First-principles data

LaPdZn$_{11}$ (C2/m) was studied in r²SCAN, where its volume-normalised absorption cross-section of a small spherical particle in water over 400–700 nm equals 13 μm²/μm³ and its volume-normalised absorption cross-section of a small spherical particle in water over 700–1350 nm equals 3.6 μm²/μm³. Gd$_3$Ru (Pnma) was studied in r²SCAN, where its volume per atom equals 27.4 A^3/atom. Fe$_2$RhPt (Pmmm) was studied in r²SCAN, where its free-carrier plasma frequency equals 4.26 eV, its root mean square (RMS) electron velocity on the Fermi surface equals 4.16 ×10⁵ m/s, its λ × ρ$_0$ equals 12.1 ×10⁻¹⁶ Ω m², its lowest plasma frequency ω$_p$ equals 3.17 eV, its maximum plasma frequency equals 5.82 eV and its resistivity–mean free path product along the best axis equals 6.71 ×10⁻¹⁶ Ω m². HfVSi2O7 (C2) was studied in r2SCAN+U, where its m$_e$* equals 0.92 m_e.